Task: estimate the DFT (r2SCAN) result for ordered CsK0.5Na1.5H2F (space group C2) (remark: doubtful: the cell and its end members may not have kept one structure).
Answer: energy of mixing from CsNa2H2F and CsK2H2F in the Immm structure 14.36 meV/atom